trigonal TiSrTeO6 [P-31c] by r²SCAN -> net magnetization 0.00 μB/atom
cubic magnesium orthosilicate [Fd-3m] by r²SCAN -> formation enthalpy -3.04 eV/atom; vs measured: formation enthalpy -2133.2 kJ/mol (γ (spinel), 298 K, assessed from calorimetry and phase equilibria)
tetragonal Co5Fe11 [P4/mmm] by r²SCAN -> elongation of the Wulff shape 1, degree of flatness of the equilibrium particle shape 1, area-weighted mean surface energy from the Wulff construction 2.77 J/m^2, formation energy of a 5-nanometer particle 0.091 eV/atom, particle sphericity from the Wulff construction 0.97
rhombohedral ScRbSe2 [R-3m], arsenic atom occupying a selenium lattice site by r2SCAN+rVV10 -> Huang–Rhys parameter S of the defect center 17.6, room-temperature linewidth of the acceptor emission band 0.37 eV
orthorhombic Nb3B4 [Immm], isolated Cu solute atom by r²SCAN -> ΔH_sol(Cu) 1.33 eV, dissolution energy of copper at saturation 1.33 eV, V(cell with one Cu solute) − V(pristine cell) 7.5 Å3, excess of the dissolution enthalpy at saturation over its element-referenced value 0.00 eV
orthorhombic TcSrO3, neutral oxygen vacancy, O-rich by r²SCAN -> defect formation energy 4.76 eV
cubic Be2RhNi [Fm-3m] by r²SCAN -> density 7.72 g/cm^3, energy above the lowest-energy combination of other phases -18 meV atom⁻¹, density of states at the Fermi energy 0.27 per eV per atom
trigonal Co3MnGe2 [P-3m1] by r²SCAN -> cell volume per atom 11.7 A^3/atom
rhombohedral Rh8Ga7MgF48 [R-3] by r2SCAN0 -> density 5.04 g/cm^3
Lu3Zr4N8 [C2/m], neutral N vacancy, N-rich by r²SCAN -> defect formation energy 3.05 eV
cubic calcium hexaboride [Pm-3m] by GGA-PBEsol -> net magnetization 0.00 μB/atom
Zr4GaC2 [Cmcm] by r2SCAN+rVV10 -> cell volume per atom 16.4 A^3/atom
ScGa2 [Cmmm] by r2SCAN+rVV10 -> density 5.84 g/cm^3, energy above the lowest-energy combination of other phases 51 meV atom⁻¹, cohesion energy 4.02 eV/atom, density of states at the Fermi energy 0.39 per eV per atom
tetragonal SnZnMgO4 [P4122] by HSE -> calculated smallest direct band-gap energy Eg,dir 4.18 eV, bandgap calculated with spin–orbit coupling (SOC) 4.00 eV
γ-yttrium disilicate [P21/c] by r²SCAN -> density 4.05 g/cm^3, energy above the lowest-energy combination of other phases -22 meV atom⁻¹, cohesion energy 6.91 eV/atom; vs measured: density 4.04 g/cm³ (γ, theoretical density)
monoclinic VMnTe3 [P21/m] by r2SCAN+rVV10 -> net magnetization 1.20 μB/atom